CuPt-ordered In₀.₅Ga₀.₅Sb (R3m, rhombohedral), (011̄8) slab
functional: r²SCAN
surface energy per unit area: 0.47 J/m2